Calculated properties

calcium silver bromide (CaAgBr₄) (P2₁/c)
functional: r2SCAN+rVV10
m_e* along b: 18 m_e
m_e* at 27° from the (100) plane normal: 30 m_e
effective electron mass at 2° to the [101̄] direction: 34 m_e

Rb3Dy2TmTe6 (C2/m)
functional: r2SCAN+rVV10
m_e* along b: 0.41 m_e
electron effective mass along [100]: 0.41 m_e
effective electron mass along c*: 0.71 m_e

C₁₅H₁₆INO (P1̄)
functional: r2SCAN+rVV10
electron effective mass along a direction 4° from [100]: 1.1 m_e
effective mass of electrons (4° from the normal to the a–c plane): 5.8 m_e

potassium technetium oxide (K₅TcO₆) (C2/m)
functional: r2SCAN
effective electron mass at 7° to the [101] direction: 2.0 m_e
m_e* along b: 2.8 m_e
effective electron mass at 8° to the [101̄] direction: 3.4 m_e

samarium bismuth oxide (Sm₃BiO₃) (C2/m)
functional: r2SCAN
m_e* along b: 1.2 m_e
electron effective mass m_e* at 19° from the (001) normal: 1.2 m_e
electron effective mass along a direction 19° from [100]: 4.2 m_e

rubidium copper fluoride (Rb₆CuF₁₂) (R3̄)
functional: r2SCAN
in-plane (ab) electron effective mass: 21 m_e
effective electron mass in the c direction: 12 m_e

sodium calcium antimonide (NaCaSb) (P6̄2m)
functional: r2SCAN+rVV10
in-plane (ab) electron effective mass: 0.70 m_e
effective electron mass in the c direction: 0.17 m_e

gold rhodium fluoride (AuRhF₆) (R3̄)
functional: r2SCAN
in-plane (ab) electron effective mass: 3.5 m_e
effective electron mass in the c direction: 1.4 m_e